{"formula": "rutile GeO2", "sg": "P42/mnm", "case": "gallium diffusing interstitially, path: the lowest for long-range travel along one line, charge +3", "xc": "PBEsol", "remark": "not checked against measurements", "migration barrier [eV]": 0.36}
{"formula": "TiSi(201) slab", "sg": "Pnma", "case": "outer planes as cut: Si/TiSi/Ti/Ti at depths of 0.0/0.6/1.2/1.3 Å, axes: 6.5 × 3.6 × 5.0 Å", "xc": "r2SCAN+rVV10//rev-vdW-DF2", "remark": "not checked against measurements", "surface energy [J/m2]": 2.70}
{"formula": "monoclinic HfO2", "case": "(H_i + Al_Hf) complex, charge -2, atom: Al with 6 O at 1.84 to 2.23 Å, part of the defect", "xc": "r2SCAN ΔSCF", "remark": "such values missed their lab check, which had only other elements", "core-level Al 2p binding-energy shift (relative to Al on Hf's site at charge -1) [eV]": -0.41, "initial-state part of the Al 2p shift (relative to Al on Hf's site at charge -1) [eV]": -0.40, "final-state (screening) part of the Al 2p shift (relative to Al on Hf's site at charge -1) [eV]": -0.01}
{"formula": "non-crystalline Ga-Zn oxide of metal composition Ga:Zn = 1:2", "case": "Zn atom (bonded to 4 O; 3.85 Å from the defect) at interstitial H (charge -1; as a hydroxyl; nearest metals Zn at 2.4 Å, Ga at 2.4 Å, Zn at 2.4 Å, Zn at 2.7 Å and Zn at 2.7 Å)", "xc": "r²SCAN", "remark": "not checked against measurements; a learned potential made the glass; metals trap two of the electrons, and in HSE06 such forms are almost never as stable as charge +1; without the cell's charged background, about 0.2 eV higher per unit of positive charge; with the core hole its sign may differ", "initial-state Zn 1s binding-energy shift (relative to its element's mean in the defect-free film) [eV]": 0.00, "initial-state Zn 1s binding-energy shift (relative to the same atom without the defect) [eV]": -0.14}
{"formula": "F_O defect in a-Ga-Zn-O (Ga/Zn = 1/1)", "case": "at an O site originally bonded to Ga at 1.79 Å, Zn at 1.90 Å, Zn at 1.95 Å, Fermi level at the conduction band minimum, against ½F2 and ½O2", "xc": "HSE06", "remark": "a learned potential made the glass; not checked against measurements; one site in one model; includes a lasting rearrangement of the glass", "formation energy (charge -1) [eV]": 0.40}
{"formula": "4H-SiC", "sg": "P63mc", "case": "(v_Si + Ti_Si) complex, 4H polytype, charge -3, spin 1/2, on the hexagonal site of Si and the quasi-cubic site of Si, about C1 symmetry, nucleus: C with 4 Si at 1.88 to 1.91 Å, 2.92 Å from the atom with the most spin", "xc": "DD-PBE0 on HSE06 geometries", "isotropic ¹³C hyperfine coupling a [MHz]": 16.9, "axial ¹³C hyperfine coupling b (A∥ = a + 2b) [MHz]": 3.62, "net spin on the atom (in its Voronoi cell) [electrons]": 0.034}
{"formula": "single Hf atom on suspended single-layer 1H-MoSe2 with one V_Se in the top face", "xc": "HSE06+rVV10 on r2SCAN+rVV10 geometries", "remark": "the same calculation in r2SCAN+rVV10 missed its lab check; the highest hop lies on one face, not in the crossing", "energy relative to the free atom (at the transition state for passing through) [eV]": -2.95, "energy relative to an adatom on the pristine sheet (at the transition state for passing through) [eV]": -0.74}
{"formula": "one Cd atom on free-standing pristine monolayer InSe", "xc": "HSE06+rVV10 on r2SCAN+rVV10 geometries", "remark": "the same calculation in r2SCAN+rVV10 missed its lab check", "binding energy (at its deepest site, against the free atom, positive if bound) [eV]": 0.21, "energy relative to the free atom (at the transition state for passing through) [eV]": 1.45}